Q: What does DFT (r2SCAN) give for a Ga atom (neighbours O at 1.83, 1.85, 1.86 and 1.98 Å; nearest metal Zn at 3.01 Å; 3.7 Å from the defect) at interstitial H (charge +1; as a hydroxyl; nearest metals Ga at 2.4 Å, Zn at 2.4 Å, Ga at 3.0 Å, Zn at 3.1 Å and Zn at 3.5 Å) in amorphous Ga-Zn mixed oxide with a molar Ga-to-Zn ratio of 1:1 (remark: such values missed their lab check; a learned potential made the glass)?
A: The ⁷¹Ga quadrupolar coupling constant C_Q is 22.4 MHz and the quadrupolar asymmetry parameter ηQ is 0.66.

Q: What does DFT (r2SCAN) give for an O atom (bonded to 3 In and 1 Ga; 3.70 Å from the defect) at interstitial H (charge -1; as a hydroxyl; nearest metals In at 2.6 Å, In at 2.6 Å, In at 2.6 Å, Ga at 2.8 Å and In at 2.9 Å) in amorphous In-Ga mixed oxide with a molar In-to-Ga ratio of 2:1 (remark: not checked against measurements; a learned potential made the glass; it may ionize in a larger cell; metals trap two of the electrons, and in HSE06 such forms are almost never as stable as charge +1; without the cell's charged background, about 0.2 eV higher per unit of positive charge; with the core hole its sign may differ)?
A: The initial-state chemical shift of the O 1s binding energy from its mean in the defect-free film is 0.07 eV and the initial-state O 1s core-level binding energy shift relative to the same atom in the defect-free structure is -0.31 eV.

Task: estimate the rev-vdW-DF2 result for H_i beneath the ferromagnetic Co(0001) surface (hydrogen overlayer of 14.7 atoms/nm² (7 per cell), most loosely bound atom at its most stable interstitial site within a depth of 2.15 Å, others left adsorbed).
Answer: maximum host-atom displacement induced by all H atoms in the cell 0.09 Å and lattice distortion energy of the host per cell, induced by all H atoms together 0.16 eV

Q: What does hybrid DFT (HSE06) give for a Zn atom (bonded to 4 O at 1.92 to 2.19 Å; 3.3 Å from the defect's centre; 6.2 Å into the amorphous InGaZnO4 from the interface) at an O vacancy with added 2 H (charge +4; 6.0 Å into the amorphous InGaZnO4 from the interface) in a stack of amorphous InGaZnO4 capped with amorphous SiO2 (remark: one small model of the interface; includes a wider rearrangement of the stack; an unsure alignment; the passivant doesn't stay bonded at the defect)?
A: The q_IAO(Zn) in the ground state is 1.51 e.